Computed values

Nb (space group Im-3m), interstitial Pd / DFT (r2SCAN) / q_Bader(Pd) -1.42 e / atomic magnetic moment of palladium 0 μB / V_rel 24.3 Å^3 / minimum Pd-Nb distance 2.36 Å